First-principles data

Crystal	Symmetry	Method	Remark	Mixing energy relative to BaHAt and BaHCl in the P4/nmm structure [meV atom⁻¹]
Ba2H2AtCl	P4mm	hybrid DFT (HSE06)	doubtful: it includes the strain energy of another functional's geometry	21.70